DFT results

O4TaW in P-421m by LAK (remark: doubtful: it includes the strain energy of another functional's geometry) -> E_f -2.51 eV/atom
Al3NSb2 in P3m1 by PBE -> volume per atom 22.9 Å³/atom
GeSiSn(100) in C2/m, 12.4 Å layer with hydrogen surface passivation by HSEsol -> EA 3.75 eV
WCr2P3 in P-6m2, (11-20) surface, 4.7 Å film by PBEsol (remark: doubtful) -> average nearest-neighbor distance 2.244 Å, height difference between the highest and lowest nuclei in the film 3.622 Å, minimum interatomic distance 2.016 Å